{"compound": "wurtzite ZnO", "space_group": "P63mc", "system": "Sn on Zn's site next to a vacancy of Zn, charge +2, spin 1, about Cs symmetry, nucleus: Zn with 4 O at 1.94 to 2.02 Å, 2.02 Å from the atom with the most spin, mean of 2 alike", "method": "PBEsol on HSE06 geometries", "remark": "the isotropic part lacks core polarization", "isotropic part of the zinc-67 hyperfine coupling [MHz]": -7.30, "b(⁶⁷Zn) (hyperfine convention A∥ = a + 2b) [MHz]": 1.00}